DFT results

According to PBEsol ΔSCF on r2SCAN+rVV10 geometries, an N atom (in Cl3H3N2W; bonded to H, N and W) of the adsorbed product of the step N-WCl4* + N2H4 → N-WCl3(NHNH2)* + HCl (earlier: WCl5 binds at N-H and loses Cl as HCl) on (0001)-oriented β-Si3N4 with surface concentrations of 6.0 × 10¹⁴ NH2/cm² and 6.0 × 10¹⁴ NH/cm² (coverage 0.67 per nm²) (remark: not checked against measurements; the product may have lower forms) has a core-level N 1s binding-energy shift (relative to N bonded to 2 H and N in gaseous N2H4) of -3.56 eV.
At the HSE06 ΔSCF on r2SCAN+rVV10 geometries level, an N atom (bonded to 2 H and C, and to Al of the surface; donating 2 H bonds to F) of intact adsorbed aniline on (0001) surface of AlN with three fluorine atoms for every four outermost aluminum atoms (coverage 1.00 per nm²) (remark: not checked against measurements; the slab has an unscreened polarization field; a bond of the surface opens) shows a core-level N 1s binding-energy shift (relative to N bonded to 2 H and C in gaseous aniline) of 1.83 eV.
At the r2SCAN ΔSCF level, Sn incorporated on the Ga sublattice complexed with B incorporated on the Ga sublattice (SnGa–BGa) in wurtzite GaN in P6_3mc, #186 (charge +1, atom: N with 1 B at 1.69 Å, 2 Ga at 2.02 to 2.03 Å and 1 Sn at 2.08 Å, 1.7 Å from the defect) (remark: such values missed their lab check) shows a core-level N 1s binding-energy shift (relative to the perfect crystal) of 0.88 eV, an initial-state part of the N 1s shift (relative to the perfect crystal) of 1.01 eV and a final-state (screening) part of the N 1s shift (relative to the perfect crystal) of -0.13 eV.
At the PBEsol ΔSCF on r2SCAN+rVV10 geometries level, an N atom (in C6H18HfN3; bonded to 2 C and Hf; one of 2 alike) of the adsorbed product of the step O-H* + Hf(NMe2)4 → O-Hf(NMe2)3* + HNMe2 on hydroxylated m-ZrO2(001) at a bridging OH coverage of 7.5 nm⁻² (coverage 0.93 per nm²) (remark: not checked against measurements; the product may have lower forms) shows a core-level N 1s binding-energy shift (relative to N bonded to 2 C and Hf in gaseous Hf(NMe2)4) of -0.68 eV.
At the HSE06 ΔSCF on r2SCAN+rVV10 geometries level, an N atom (bonded to N, and to Hf of the surface) of intact adsorbed N2 on fluorinated monoclinic HfO2(001) with 7.6 × 10¹⁴ bridging F atoms/cm² (coverage 0.95 per nm²) (remark: not checked against measurements; one of several forms of this termination; the surface is metastable, as it has a lower form; less sure, as electrons probably drifted into a level that the hole pulls down) shows a core-level N 1s binding-energy shift (relative to N bonded to N in gaseous N2) of -0.63 eV.
At the PBEsol ΔSCF on r2SCAN+rVV10 geometries level, an N atom (bonded to 2 H and N) of intact adsorbed N2H4 on pristine aluminum (111) substrate (coverage 0.91 per nm²) (remark: not checked against measurements) shows a core-level N 1s binding-energy shift (relative to N bonded to 2 H and N in gaseous N2H4, after adding the adsorbate-free surface's work function) of -1.71 eV.
At the PBEsol ΔSCF on r2SCAN geometries level, an In-site vacancy complexed with N incorporated on the P sublattice (VIn–NP) in zinc-blende InP in F-43m, #216 (charge -3, atom: N with 3 In at 2.12 Å, part of the defect) (remark: such values missed their lab check; one k-point can split like atoms by about 0.3 eV) shows a core-level N 1s binding-energy shift (relative to N on P's site at charge 0) of -1.69 eV.
According to PBEsol ΔSCF on r2SCAN+rVV10 geometries, an N atom (bonded to 2 H and N, and to Ti of the surface; one of 2 alike) of intact adsorbed N2H4 on hydroxylated anatase TiO2(001) surface (4.7 terminal OH/nm²) (coverage 0.78 per nm²) (remark: not checked against measurements; the real surface's full reconstruction is left out) has a core-level N 1s binding-energy shift (relative to N bonded to 2 H and N in gaseous N2H4) of 0.57 eV.
According to r2SCAN ΔSCF on r2SCAN+rVV10 geometries, an N atom (bonded to 2 C and Si) of intact adsorbed SiMe2(NMe2)2 on pristine In0.5Ga0.5As (110) facet (coverage 0.69 per nm²) (remark: not checked against measurements; the alloy is an ordered stand-in) has a core-level N 1s binding-energy shift (relative to N bonded to 2 C and Si in gaseous SiMe2(NMe2)2) of 0.03 eV, an initial-state part of the N 1s shift (relative to N bonded to 2 C and Si in gaseous SiMe2(NMe2)2) of 1.32 eV and a final-state (screening) part of the N 1s shift (relative to N bonded to 2 C and Si in gaseous SiMe2(NMe2)2) of -1.29 eV.
At the HSE06 ΔSCF on r2SCAN+rVV10 geometries level, an N atom (in a molecule with no bond to the surface; bonded to 2 C; accepting an H bond from O) of intact adsorbed imidazole on Si(100)-(2×1), with one OH and one H on each dimer, and every OH on the same side of the row (coverage 0.85 per nm²) (remark: not checked against measurements; the surface is metastable, as it has a lower form) shows a core-level N 1s binding-energy shift (relative to N bonded to 2 C in gaseous imidazole) of -0.14 eV.
According to r2SCAN ΔSCF on r2SCAN+rVV10 geometries, an N atom (in C2H7Cl2HfN2; bonded to H, N and Hf) of the adsorbed product of the step O-HfCl3* + Me2NNH2 → O-HfCl2(NHNMe2)* + HCl (earlier: HfCl4 binds at O-H and loses Cl as HCl) on α-cristobalite SiO2(101) with 4.9 single silanols per nm² (coverage 0.61 per nm²) (remark: not checked against measurements; the product may have lower forms) has a core-level N 1s binding-energy shift (relative to N bonded to 2 H and N in gaseous Me2NNH2) of -1.45 eV, an initial-state part of the N 1s shift (relative to N bonded to 2 H and N in gaseous Me2NNH2) of 0.30 eV and a final-state (screening) part of the N 1s shift (relative to N bonded to 2 H and N in gaseous Me2NNH2) of -1.75 eV.
According to HSE06 ΔSCF, an N atom (bonded to 2 Si at 1.73 to 1.79 Å and 1 Sb at 2.07 Å; bonded to the added Sb; 5.0 Å into the amorphous Si3N4 from the other interface) at a Si dangling bond (backed by three N) with Sb in place of the Si (charge +1; spin moment 1 μB; 6.7 Å into the amorphous Si3N4 from the interface) in a stack of SiO2 on Si3N4 (remark: atoms' shifts narrowly missed their lab check; one small model of the interface; the mean of any spin-split line) has a core-level N 1s binding-energy shift (relative to the mean line inside the amorphous Si3N4 without the defect) of 0.53 eV.
According to r2SCAN ΔSCF on r2SCAN+rVV10 geometries, an N atom (in C4H12InN2; bonded to 2 C and In) of the adsorbed product of the step O-H* + In(NMe2)3 → O-In(NMe2)2* + HNMe2 on hydroxylated wz-ZnO(0001) (5.6 μ-OH nm⁻²) (coverage 0.92 per nm²) (remark: not checked against measurements; the slab has an unscreened polarization field; the product may have lower forms) has a core-level N 1s binding-energy shift (relative to N bonded to 2 C and In in gaseous In(NMe2)3) of -2.77 eV, an initial-state part of the N 1s shift (relative to N bonded to 2 C and In in gaseous In(NMe2)3) of -2.01 eV and a final-state (screening) part of the N 1s shift (relative to N bonded to 2 C and In in gaseous In(NMe2)3) of -0.76 eV.
At the HSE06 ΔSCF on r2SCAN geometries level, N on O's site next to Si on Hf's site in HfSiO4 in I41/amd (charge -1, atom: N with 2 Si at 1.67 to 1.71 Å and 1 Hf at 2.23 Å, part of the defect) (remark: such values missed their lab check) shows a core-level N 1s binding-energy shift (relative to N on O's site at charge -1) of 0.91 eV.
According to HSE06 ΔSCF on r2SCAN+rVV10 geometries, an N atom (in a molecule with no bond to the surface; bonded to 2 C and Si; accepting an H bond from O) of intact adsorbed SiMe3(NEt2) on hydroxylated α-Al2O3 (0001) facet with bridge-bonded OH at a surface concentration of 15.3/nm² (coverage 0.73 per nm²) (remark: not checked against measurements) has a core-level N 1s binding-energy shift (relative to N bonded to 2 C and Si in gaseous SiMe3(NEt2)) of -0.57 eV.
At the HSE06 ΔSCF on r2SCAN geometries level, O incorporated on the N sublattice complexed with antisite N on the B sublattice (ON–NB) in hexagonal BN (at the measured lattice, charge -1, atom: N with 2 N at 1.46 to 1.47 Å, part of the defect) (remark: such values missed their lab check) shows a core-level N 1s binding-energy shift (relative to the perfect crystal) of -2.09 eV.